Simulation summary

The band of the O-H stretch of weakly hydrogen-bonded OH bonded to Si (2 modes per cell) at the reacting site before the step O-HfCl3* + MeNH2 → O-HfCl2(NHMe)* + HCl (earlier: HfCl4 binds at O-H and loses Cl as HCl) on Q³ α-cristobalite SiO2(101) surface (4.9 SiOH nm⁻²) (A_cell = 1.6 nm²) was studied in rev-vdW-DF2 (remark: such values missed their lab check in r2SCAN+rVV10), where its intensity-weighted average harmonic wavenumber equals 3644 cm^-1.